First-principles data

PBEsol (partly with r2SCAN force constants) + T-matrix and Boltzmann transport gives a substitutional selenium impurity at the carbon site in zinc blende SiC (net charge +1, 1 unpaired e⁻, 1E20 defects/cc, free-carrier scattering omitted) (remark: the same calculation in r2SCAN missed its lab check on dopants that give free carriers; the defect's scattering is probably a little low; leaves out scattering by the defect's spin or reorientation; may not be converged in the phonon mesh) a reduction of the lattice thermal conductivity at 300 K of 59 % and an added thermal resistivity at 300 K of 3.0 m K/kW.